Calculated properties

(0 0 1) TiMo surface in Pmmn, 8.9 Å film
functional: PBEsol
surface energy σ: 2.3 J/m²

(1 0 0) LaRhGeO surface in P4/nmm, 10.3 Å film
functional: MACE-MPA-0 (machine-learned potential)
surface energy σ: 1.2 J/m²

(1 1 0) Ti3Co5Al2 surface in P4/mmm, 6.2 Å film
functional: PBEsol
surface energy σ: 2.1 J/m²

(10-10) IrPtTe6 surface in R-3, 9.4 Å film
functional: PET-OMat-S (machine-learned potential)
surface energy σ: 0.4 J/m²

(1 1 0) MgRuNiGa surface in F-43m, 6.3 Å film
functional: HSE06
remark: doubtful: it includes the strain energy of another functional's geometry
surface energy σ: 1.8 J/m²

(1 1 0) BaCuAs surface in I41md, 4.7 Å film
functional: PBEsol
surface energy σ: 0.6 J/m²

(11-20) HgZn4S3Te2 surface in R3m, 8.1 Å film
functional: HSE06
remark: doubtful: it includes the strain energy of another functional's geometry
surface energy σ: 0.2 J/m²

SrMgIn3 in I-4m2, (100) surface, 7.0 Å film
functional: SCAN+rVV10
remark: doubtful: it includes the strain energy of another functional's geometry
surface energy σ: 0.9 J/m²

(1 0 0) CaIrB surface in C2/m, 10.5 Å film
functional: HISS
remark: doubtful: it includes the strain energy of another functional's geometry
surface energy σ: 2.0 J/m²

WCr2 in I4/mmm, (001) surface, 4.4 Å film
functional: SCAN+rVV10
remark: doubtful: it includes the strain energy of another functional's geometry
surface energy σ: 3.1 J/m²

(1 1 0) Ti3MoGa2 surface in P4/mmm, 4.5 Å film
functional: r2SCAN
surface energy σ: 2.0 J/m²

(1 0 0) Sr4BiTe2Br surface in I4/mmm, 16.4 Å film
functional: r2SCAN+D3(BJ)-ATM
surface energy σ: 0.4 J/m²

(11-20) Co3Al4 surface in R3m, 4.1 Å film
functional: HSE06
remark: doubtful: it includes the strain energy of another functional's geometry
surface energy σ: 1.5 J/m²

(10-10) Sr2CaO3 surface in P-3m1, 12.3 Å film
functional: HSE06
surface energy σ: 1.6 J/m²

(1 0 0) VNiSi surface in Pnma, 8.9 Å film
functional: PBEsol
remark: doubtful: the cells may be in different spin or electronic states, so their differences needn't come from the stated change
surface energy σ: 3.2 J/m²

(0 1 0) FeCr2Se4 surface in C2/m, 7.2 Å film
functional: PBEsol
surface energy σ: 0.9 J/m²

Sr2BiF2 in I4/mmm, (101) surface, 11.6 Å film
functional: r2SCAN
surface energy σ: 0.7 J/m²

(1 0 0) Sr2RuCuO6 surface in I4/m, 7.9 Å film
functional: r2SCAN
remark: doubtful
surface energy σ: 0.9 J/m²

(11-20) Co2BiO6 surface in P-31m, 7.3 Å film
functional: r2SCAN
surface energy σ: 1.1 J/m²

(10-10) AuCu2InSn4 surface in P-3m1, 11.3 Å film
functional: PBEsol
surface energy σ: 0.7 J/m²

KTe (dipotassium ditelluride) in P63/mmc, (11-20) slab, 5.6 Å film
functional: N12
remark: doubtful: it includes the strain energy of another functional's geometry
surface energy σ: 0.2 J/m²

Au3Cu in R-3m, (11-20) surface, 8.5 Å film
functional: HSE06
remark: doubtful: it includes the strain energy of another functional's geometry
surface energy σ: 1.1 J/m²

(1 1 0) ScPdNiGa surface in F-43m, 4.3 Å film
functional: SevenNet-l3i5 (machine-learned potential)
surface energy σ: 0.9 J/m²

(1 0 0) SrCaTi2O6 surface in I-42m, 5.4 Å film
functional: MACE-MPA-0 (machine-learned potential)
surface energy σ: 0.8 J/m²